Compound & Symmetry & Case & Method & Remark & Result & lab value \\
\hline
Li4Sr2MgSi2N6 & No. 12 & temperature: 300, mass of: Li, mass: 1.0 & Boltzmann equation in r2SCAN, with Li's mass set to 1 & - & share of κ_lat due to interband phonon tunnelling at 300 K (r2SCAN, Boltzmann equation, mass substitution on one element) 7.00 %; four-phonon contribution to the total scattering rate of heat-carrying phonons at 300 K with one element's mass modified (BTE, r2SCAN) 9.0 %; mean free path Λ_50 at which the normalized cumulative κ_lat reaches 0.5 (r²SCAN BTE, one element's mass modified, T = 300 K) 30.8 nm; a-axis lattice thermal conductivity κ_lat at 300 K with mass substitution on one element (r2SCAN, phonon BTE) 5.56 W/m·K; κ_L along b at 300 K (r2SCAN, phonon BTE, modified mass for one element) 4.28 W/m·K; κ_L along c at 300 K (r2SCAN BTE, mass of one atomic species changed) 5.46 W/m·K & - \\
Ba4Tm6O13 & No. 45 & - & r2SCAN & - & formation energy per atom -3.53 eV per atom & - \\
ilmenite-type sodium niobate & - & - & HSE06 & - & theoretical band gap E_g 5.60 eV & NaNbO3 (Pbcm): band gap 3.4 eV (approximate typical value) \\
Zr2RuGa3 & No. 194 & (11-20) facet & r2SCAN & - & specific surface energy 1.70 J/m² & - \\
Sc2SBr2 & No. 156 & (01-13) facet & r2SCAN+rVV10 & perhaps lowered by a distortion & specific surface energy 0.15 J/m² & - \\
NaAg3O2 & Ibam & wavelength: 355, thickness: 2000, diameter: 50, bias: 3, gap: HSE06, bands: semilocal, hole mobility: 1 & a device simulation on DFT inputs & with an input set by hand & mobility μ_p of holes in the photodiode material 1.0 cm² V⁻¹ s⁻¹ & - \\
CdInSbTe & No. 31 & - & r2SCAN+rVV10 & - & magnetic moment per atom 0.00 μB/atom & - \\
ZrSeS2 & No. 11 & - & G0W0 from r2SCAN & - & G0W0 onset of fast impact ionisation for electrons 5.52 eV; theoretical G0W0 band gap used for the impact ionization rates 1.59 eV; onset energy of fast impact ionization for holes (G0W0) 4.6 eV; electron lifetime τ(E_c + 15 eV) from G_0W_0 0.56 fs & - \\
CsSb2F7 & No. 15 & window: 120 400 & r2SCAN & - & phonon frequency ω of the strongest Raman-active mode with 120 < ω < 400 cm⁻¹ 302 cm^-1; absolute Raman efficiency of the dominant line in the 120–400 cm⁻¹ window 13.1 10⁻⁹ per cm and steradian; Raman efficiency summed over all non-longitudinal modes between 120 and 400 cm⁻¹ 52.8 10⁻⁹ per cm and steradian; peak area of the strongest Raman mode in the 120–400 cm⁻¹ region normalized to the area of the entire spectrum 4 %; highest Γ-point phonon frequency without LO–TO splitting 561 cm^-1 & - \\
YWN2 & P-1 & (01-1) surface & r2SCAN+rVV10 & - & IP 2.33 eV & - \\
Sr2Si5N8 & No. 9 & - & r2SCAN+rVV10 & - & magnetic moment per atom 0.00 μB/atom & - \\
K3V3O8 & No. 164 & - & r2SCAN+U, with HSE06's ε∞ & - & maximum phonon frequency ω_max at Γ (with NAC) 1011 cm^-1; birefringence Δn at zero frequency 0.729 & - \\
DyCo3Si2 & No. 191 & - & r2SCAN & - & formation energy per atom -0.60 eV per atom & - \\
BaSrCoN2 & No. 12 & - & Boltzmann equation in r2SCAN & - & wave-like tunneling fraction of the lattice thermal conductivity at 300 K calculated with r2SCAN 10.87 %; mean relative phonon linewidth at 300 K (r2SCAN) 4.2 % & - \\
thallium(I) trithiocarbonate & No. 15 & - & HSEsol & - & magnetic moment per atom 0.00 μB/atom & - \\
alpha-copper(II) orthovanadate & - & - & r2SCAN+U, with HSE06's ε∞ & - & static relative permittivity 9.8 & - \\
Mg3Nb2O8 & No. 15 & - & r2SCAN+U & without LO-TO splitting & top zone-centre optical mode 886 cm^-1 & - \\
AgMg2GaSe4 & No. 31 & temperature: 600, bands: hse06, carriers: electrons, doping: 19 & AMSET without the carriers' screening of phonons (r2SCAN's bands fitted to HSE06's, with spin-orbit coupling) & - & n-type Seebeck coefficient S (10¹⁹ cm⁻³, 600 K, AMSET) -182 uV/K; maximum n-type power factor at 600 K (AMSET) 3.7 μW/(cm K²); AMSET power factor at 600 K and optimal electron doping along the most favourable axis 3.9 μW/(cm K²); AMSET n-type PF_best/PF_worst at 600 K and the optimal doping for the best axis 1.1; maximum n-type thermoelectric figure of merit at 600 K for an assumed κ_L 0.19 & - \\
Ti2V4O9 & No. 165 & - & r2SCAN+U & - & density ρ 4.77 g/cm3; energy relative to the most stable decomposition products -10 meV per atom & - \\
MnAl3 & No. 139 & - & revTPSS & - & density ρ 4.08 g/cm3; DOS(E_F) 0.24 per eV per atom & MnAl3 (phase not stated): density 3.896 g/cm³ (X-ray) \\
Hf4ZrN5 & R-3m & - & r2SCAN & - & density ρ 12.44 g/cm3; energy relative to the most stable decomposition products 42 meV per atom; E_coh per atom 7.40 eV per atom; DOS(E_F) 0.31 per eV per atom & - \\
CeSnPN & No. 166 & - & r2SCAN+rVV10 & - & magnetic moment per atom 0.00 μB/atom & - \\
HfMoO4 & No. 65 & - & r2SCAN & - & phonon mean free path at which the normalized cumulative κ_L reaches 0.5 (BTE with r2SCAN, T = 600 K) 11.0 nm; four-phonon contribution to the total scattering rate of heat-carrying phonons at 600 K (BTE, r2SCAN) 9.0 % & - \\
barium antimonate & No. 162 & temperature: 300 & Boltzmann equation in PBEsol & - & directionally averaged lattice thermal conductivity κ_l at 300 K from the phonon BTE with PBEsol force constants 7.17 W/m·K; PBEsol Boltzmann-transport lattice thermal conductivity κ_l along the lowest-κ direction at 300 K 3.56 W/m·K; lattice thermal conductivity anisotropy κ_max/κ_min at 300 K (PBEsol, BTE) 2.52; mean relative phonon linewidth at 300 K (BTE, PBEsol) 1.04 %; relative contribution of phonon coherences to the lattice thermal conductivity at 300 K (BTE, PBEsol) 2.85 % & - \\
NbPd2Te3 & P21/m & - & r2SCAN & - & intrinsic resistivity at 300 K 131.8 μΩ·cm & - \\
Ag2CdSnTe4 & I-4 & - & r2SCAN+rVV10 & - & V/N 33.3 Å^3/atom & - \\
Ag2BeSiS4 & No. 82 & gap: G0W0, wavelength: 248, thickness: 500 & r2SCAN+rVV10 with independent particles and G0W0's gap, where absorption reaches 1 per μm & by direct transitions alone, 0.31 eV above the indirect gap & optical absorption edge taken at α = 1 μm⁻¹ 3.92 eV & - \\
MgMo2O4 & Fd-3m & - & r2SCAN+U with independent particles and r2SCAN+U's gap, at 589 nm & - & birefringence at 589 nm (if below the direct band gap) 0.011; refractive index at 589 nm (for photon energies below the direct gap) 2.21 & - \\
LuCu4In & No. 186 & (10-10) facet & r2SCAN & - & specific surface energy 1.52 J/m² & - \\
Zr3RhO & No. 63 & - & HSE06 & - & formation energy per atom -1.55 eV per atom & - \\
Y2HgO4 & No. 12 & - & r2SCANh & - & formation energy per atom -2.90 eV per atom & - \\
cochromite (cobalt chromite) & - & - & Meep, on r2SCAN+U with the gap of HSE06 & - & 193 nm extinction ratio as a wire-grid polarizer 21.1 dB; wire-grid polarizer transmittance at 193 nm 27 % & - \\